| Formula | Space group | Case | Method | Remark | Result |
|---|---|---|---|---|---|
| rhombohedral yttrium oxide fluoride | R$\bar{3}$m | cadmium incorporated on the yttrium sublattice (Cd$_{\mathrm{Y}}$) | HSE | the host's gap may be too narrow; not checked against measurements | (+/-) transition level above the valence band 1.39 eV; (+/-) transition level below the conduction band 5.25 eV |
| the reaction Ru(acac)2(CO)2* → Ru(acac)2(CO)* + CO* on Ru(10-11) | - | acac: acetylacetonate | harmonic transition-state theory on optB88-vdW//rev-vdW-DF2 | the same calculation in rev-vdW-DF2 missed its lab check on barriers | 200 °C forward rate constant, log10(k/s⁻¹) 12.1; 300 °C forward rate constant, log10(k/s⁻¹) 12.3; 400 °C forward rate constant, log10(k/s⁻¹) 12.5; common logarithm of the rate constant of the back reaction in s⁻¹ per site, at 300 °C and unit coverages 4.0; log10 of the reaction probability per incident gas molecule at 300 °C 0.0 |
| quartz (silicon dioxide) | P3$_2$21 | copper–carbon complex (Cu$_{\mathrm{i}}$–C$_{\mathrm{O}}$), minimum-energy configuration at every charge state | HSE | the spin is unsure; the supercell may bias an open shell's anisotropy; not checked against measurements | gradient of formation energy against tensile biaxial strain, (001) plane, charge +1, p-type limit (E$_F$ at VBM) -78 meV/%; lowest slope of formation energy vs. tensile strain among defect orientations, uniaxial stress along [100], charge +1, Fermi level at the valence band maximum -61 meV/%; maximum strain derivative of the defect formation energy over orientations, uniaxial tension along [100], charge state +1, Fermi level at the VBM -21 meV/% |
| zinc-blende SiGe | F-43m | interstitial W, an ordered alloy, charge +1, spin 1/2, about C3v symmetry, nucleus: Si with 4 Ge at 2.40 to 2.41 Å, 6.04 Å from the atom with the most spin, mean of 3 alike | DD-PBE0 on HSE06 geometries | sensitive to the k-mesh | net spin within the atom's Voronoi cell 0.008 electrons |